Q: What does harmonic transition-state theory on optB88-vdW//rev-vdW-DF2 give for the reaction Ti(CH3CH(CH3)O)4* → Ti(CH3CH(CH3)O)3* + CH3CH(CH3)O* on Si-terminated C54-TiSi2(111) precovered with 8.8 Si per nm² (1.82 nm² cell) (remark: the same calculation in rev-vdW-DF2 missed its lab check on clean surfaces' barriers; the search may have missed a lower arrangement of the layer; the path may rise further; only an estimate, as no saddle converged; may be too fast, as any rise to the separated fragments isn't counted)?
A: The log10 k_fwd (s⁻¹) at 200 °C is 8.4, the log10 k_fwd (s⁻¹) at 300 °C is 9.1, the log10 k_fwd (s⁻¹) at 400 °C is 9.6 and the common logarithm of the reaction probability per molecule striking the surface from the gas at 300 °C is 0.0.

Task: estimate the r2SCAN meta-GGA result for Fe diffusion by exchange with a vacancy in cubic HfC (Fm-3m) (on C's site, paired with a vacancy of C) (remark: not checked against measurements; activation energies built on it missed their lab check).
Answer: activation energy for migration in three dimensions 2.85 eV and highest saddle-point energy for solute jumps, relative to the most stable solute–vacancy pair 0.46 eV

Task: estimate the r²SCAN molecular dynamics result for one impact of a neutral 15 eV Ar atom on p(2×2)-reconstructed Si(100) (initially bare, buckled dimers) after an uptake of 10.2 Cl atoms nm⁻² (incident along the normal, aimed at a point 0.1 Å from the highest atom, which is Cl, on a line that passes 0.10 Å from Cl 1.0 Å above the top and 1.68 Å from Si at the top, slab at 0 K, depths below the host's highest atom, negative above it) (remark: one trajectory, not a mean).
Answer: kinetic energy of the substrate at t = 107.2 fs 4.35 eV, kinetic energy of the substrate at t = 149.2 fs 5.29 eV, kinetic energy of the substrate at t = 233.2 fs 5.18 eV, kinetic energy of the substrate at t = 359.2 fs 3.85 eV, kinetic energy of the substrate at t = 485.2 fs 4.17 eV and kinetic energy of the substrate at t = 569.2 fs 3.29 eV

Q: What does r2SCAN meta-GGA give for the Cl_C-N_C complex in 4H-SiC (in its lowest form at each charge) (remark: not checked against measurements)?
A: The algebraically smallest eigenvalue of Pij, the elastic dipole tensor, in the +1 charge state with EF at the valence-band edge (positive if the crystal expands) is 6.6 eV, the middle eigenvalue of the elastic dipole tensor, charge state +1, EF at the valence band maximum (positive for lattice expansion) is 14.4 eV and the P1 in the +1 charge state for EF = Ev (elastic dipole principal values ordered P1 ≥ P2 ≥ P3, positive for dilatation of the crystal) is 32.9 eV.

Task: estimate the r²SCAN with semicore states result for an O atom (bonded to 1 Ga and 2 Zn at 1.82 to 1.94 Å) in amorphous gallium-zinc oxide (1:2 Ga:Zn) (defect-free, quenched sample 3) (remark: such values missed their lab check; a learned potential made the glass).
Answer: nuclear quadrupole coupling constant C_Q of ¹⁷O 3.28 MHz

Q: What does r2SCAN meta-GGA give for ordered Be-for-Mo substitution (1 per 16 Mo sites) in Mo (Im-3m) (neutral Mo15Be cell of symmetry Pm-3m, in tension along [100], other stresses relaxed)?
A: The true stress in tension at 13.8% strain is 26.5 GPa and the true stress in tension at 15% strain is 25.5 GPa.

Q: What does r2SCAN meta-GGA give for a Zn atom (bonded to 4 O and 1 H; to 4 O without the defect; 1.96 Å from the defect) at an O vacancy holding one H (charge +1; as H on metal; the missing O was bonded to 2 In, 1 Ga and 1 Zn; nearest metals Ga at 1.9 Å, Zn at 2.1 Å, In at 2.3 Å, In at 2.7 Å and In at 3.2 Å) in non-crystalline In–Ga–Zn oxide with [In]:[Ga]:[Zn] = 3:2:1 (remark: such values missed their lab check; a learned potential made the glass)?
A: The ⁶⁷Zn NMR quadrupolar coupling parameter C_Q is 20.6 MHz and the asymmetry ηQ of the quadrupole coupling tensor is 0.58.

Q: What does PBE0-D3(BJ)//ωB97X-D3(BJ) give for electron-impact ionization of the gaseous pyridine adduct of ScCl3 yielding the pyridine cation, neutral ScCl3 and 2 electrons (py: pyridine) (remark: not checked against measurements)?
A: The thermochemical threshold at 0 K is 10.66 eV.